formula & space group & system & method & remark & result \\
\hline
clean Pt(111) surface after uptake of 11.2 Br atoms/nm² & - & reaction Br(g) → Br(surface), A = 0.80 nm² per surface cell & r²SCAN+rVV10 & this method missed its lab check; a rebuilt layer, which a real surface needn't reach; r2SCAN+rVV10's magnetism here may be an artefact & average ΔE of reaction over the coverage range from zero to the present coverage -2.38 eV \\
one Ar atom on free-standing graphene with a six-atom hole (one ring) whose 6 rim atoms are replaced by O & - & at the transition state for passing through & r²SCAN+rVV10 & - & substrate deformation energy 0.01 eV; total spin magnetic moment 0.00 μB \\
model of the native oxide film on cobalt, wurtzite CoO(0001) with bridging OH at a surface density of 5.7 nm⁻² & - & reaction OH* + aniline → NHPh* + H2O, surface cell area 1.40 nm², p = 10 Pa & transition-state theory on optB88-vdW//r²SCAN+rVV10 & r2SCAN+rVV10 missed its lab check on sticking probabilities; includes a rearrangement of the surface; this method nearly closes the oxide's gap & log10 of the net rate per site in s⁻¹ at 150 °C, ignoring competing reactions 0.1; log10 of the net rate per site in s⁻¹ at 250 °C, ignoring competing reactions 3.2; log10 of the net rate per site in s⁻¹ at 350 °C, ignoring competing reactions 3.6; log10 of the net rate per site in s⁻¹ at 450 °C, ignoring competing reactions 3.5 \\
amorphous SiO$_2$ film surface with an areal OH density of 4.1/nm² & - & reaction [CHO2]* + MoCl5 → Cl* + [CHO2]MoCl4 at a full inhibitor layer of HCOOH (bound by HCOOH + OH* → CHO2* + H2O; 4.1 per nm²), slab cell with a surface area of 1.45 nm² & rev-vdW-DF2//r²SCAN+rVV10 & not checked against measurements; one patch of a glass that a learned potential made; the slab has a lower form & ΔE, separated reactants → adsorbed products -0.31 eV; E(separated products) − E(separated reactants) 0.07 eV \\
the aqueous cleavage of the Si-O bond of SiF3-OSO2OH (a cluster model of SiO2 in sulfuric acid) by HF with H3O⁺ & - & 3 further explicit waters, etchant at 1 mol/L, its parts already together, associative path & LC-ωPBE-D3(BJ)/SMD//B3LYP-D4 & this method missed its lab check; the change with temperature is unreliable & log10(k$_{Eyring}$/s⁻¹) per bond at 80 °C with 1 mol/L pre-associated etchant 9.0 \\
Pt in place of one Si atom 3.0 Å below the Co/Si-terminated CoSi(100) surface & - & - & RPBE on rescaled rev-vdW-DF2 geometries & the same calculation in rev-vdW-DF2 missed its lab check on pure metals & segregation energy relative to the equivalent site 4.4 Å below the surface (negative if this site is favored) -0.07 eV \\
gaseous Se2 & - & name: diselenium & r²SCAN-D4//ωB97X-D3(BJ) & this method's mean absolute error is over its lab check's limit & adiabatic electron affinity (AEA) 1.83 eV \\
gas-phase reaction Zr2Br8 → 2 ZrBr4 & - & - & ωB97M(2)//PBE0-D3(BJ) & not checked against measurements & heat of dissociation at 298 K 37.9 kJ/mol \\
amorphous InGaZnO$_4$ quenched at 3 K/ps & - & O atom (neighbours In at 2.02 Å (which has 5 O), In at 2.05 Å (5 O), In at 2.17 Å (5 O); 2.24 Å from the defect) at an O vacancy (charge +2; the missing O was bonded to 3 In; nearest metals In at 2.3 Å, In at 2.6 Å, In at 2.7 Å, Ga at 2.8 Å and Ga at 3.1 Å) & HSE06 ΔSCF on r²SCAN geometries & not checked against measurements; a learned potential made the glass; without the cell's charged background, about 0.2 eV higher per unit of positive charge & O 1s chemical shift in binding energy, referenced to the average of all O sites in the defect-free film -0.09 eV \\
NaAg$_2$ & No. 227 & structure optimized with r2SCAN & PBEsol + Boltzmann transport with a constant mean free path & the same calculation in r2SCAN missed its lab check & ordinary Hall coefficient for ω$_{cτ}$ ≪ 1 at 295 K (R$_H$ < 0 for electrons) -1.73 ×10⁻¹⁰ m³/C \\
m-HfO$_2$(-111) fluorinated to 18.3 F per nm² & - & ligand transfer F* + SiCl4 → Cl* + SiFCl3, which hands Cl to a top Hf atom (originally bonded to 5 F and 3 O; already with 2 Cl in place of as many F; already 2.8 Å from its original site), A = 1.31 nm² per surface cell & RPBE//r²SCAN+rVV10 & r2SCAN+rVV10 missed its lab check on barriers; a higher saddle may lie on the way; the barrier may be largely the molecule's release from another site; the starting surface has a lower form; the surface is metastable, as it has a lower form & reaction barrier with respect to the adsorbed reactant 1.03 eV; energy of the transition state relative to the isolated reactants 1.84 eV; energy barrier of the back reaction from the adsorbed products 1.50 eV; overall energy barrier, desorption included (largest energy rise from any state to any later state) 1.84 eV \\
reaction Ir(C$_2$H$_5$)(CO)$_3$* + H* → Ir(CO)$_3$* + C$_2$H$_6$* on the Al/Ir-terminated IrAl(110) surface & - & - & harmonic transition-state theory on optB88-vdW//rev-vdW-DF2 & the same calculation in rev-vdW-DF2 missed its lab check on barriers & log10 of the forward rate constant in s⁻¹ at 200 °C, per site at unit coverages 1.7; log10 of the forward rate constant in s⁻¹ at 300 °C, per site at unit coverages 3.6; log10 of the forward rate constant in s⁻¹ at 400 °C, per site at unit coverages 4.9; base-10 logarithm of the per-site reverse rate constant in s⁻¹ at 300 °C and unit coverages 1.4 \\
adsorbate-free W (110) facet & - & O atom (in C5MoO5; bonded to C, and to W of the surface) of the adsorbed product of the step Mo(CO)6 → Mo(CO)5* + CO*, at a coverage of 0.88/nm² & r²SCAN on r²SCAN+rVV10 geometries & the product may have lower forms & ground-state q$_{Bader}$(O) -1.13 e; final-state Bader charge of O, including the core-hole charge -0.75 e; Bader electrons gained by the adsorbate upon core-hole creation (overestimates the charge transfer) 0.86 \\
alpha-Al2O3 & R-3c & Zn on Al's site, charge +1, spin 1, about C3 symmetry, nucleus: Al with 6 O at 1.84 to 1.96 Å, 1.9 Å from the atom with the most spin, mean of 3 alike & r²SCAN on HSE06 geometries & the isotropic part lacks core polarization & isotropic component of the aluminum-27 hyperfine interaction -6.48 MHz; b(²⁷Al) = (A$_∥$ − A$_{iso}$)/2 0.24 MHz \\
CH$_3$N(CH$_3$)CHC adsorbed on NiAl(110) exposing both Al and Ni atoms & - & - & rev-vdW-DF2 & - & shortest C–Ni bond length between adsorbate and surface 1.92 Å; shortest C–Al bond length between adsorbate and surface 1.96 Å; shortest N–Al bond length between adsorbate and surface 2.11 Å; C-C bond length of the adsorbed species 1.39 Å; longest intra-adsorbate C-N bond length 1.49 Å \\
disordered RuO2 layer on Ru(0001), with 3.8 OH per nm² (a model of ruthenium's native oxide) versus amorphous SiO2 with 4.1 OH per nm² & - & initial uptake of HfCl4 after the inhibitor acetic acid (100 Pa; a full layer wherever it stays), precursor at 10 Pa & transition-state theory on rev-vdW-DF2//r²SCAN+rVV10 (no better than guessing on published processes) & this method missed its lab check on sticking probabilities; first steps on ideal surfaces, not a film's selectivity; one patch of a glass that a learned potential made; the slab has a lower form; this approach missed its lab check on selectivity; uptake on SiO2 may be too low; uptake on oxidised Ru is rough & orders of magnitude in uptake-rate ratio, oxidized Ru over SiO$_2$, at 150 °C 5.4 \\